First-principles data

Crystal  Space group  Functional  Plasma energy ħω_p [eV]  Root-mean-square Fermi velocity [×10⁵ m/s]  ρλ [×10⁻¹⁶ Ω m²]  ħω_p,min [eV]  Maximum Drude plasma frequency [eV]  ρλ product along the best axis [×10⁻¹⁶ Ω m²]
FeRh4Pt  P4/mmm  DFT-r2SCAN  4.82  3.40  7.85  3.56  5.34  6.59